- Si(110), with one H on each top Si atom, etch step (*Si)(*SiH)2SiH + HCl(g) → (*Si)(*SiH)SiHCl + *SiH2 (HCl breaking the Si-Si chain bond), 1.25 nm² cell: transition-state theory on r2SCAN+rVV10 (remark: this method missed its lab check on barriers) log10 of the reaction rate per free site in s⁻¹ from the gas phase at 1 Torr and 25 °C -24.6, log10 of the reaction rate per free site in s⁻¹ from the gas phase at 1 Torr and 250 °C -12.6, log10 of the reaction rate per free site in s⁻¹ from the gas phase at 1 Torr and 600 °C -6.1, log10 of the rate constant in s⁻¹ for reaction from the adsorbed state at 25 °C -17.9